Simulation summary

[r2SCAN+rVV10] hydroxylated (101) surface of α-cristobalite SiO2, 4.9 OH nm⁻², all single silanols, reaction O-Cu(acac)* + N2H4 → O-Cu(NHNH2)* + Hacac (co-reactant's ligand exchange; following O-H* + Cu(acac)2 → O-Cu(acac)* + Hacac; the grafted Cu is bonded to one O of the surface), 1.63 nm² cell: formed Cu-N bond length in the final state (FS) = 1.79 Å, formed H-O bond length in the final state (FS) = 0.97 Å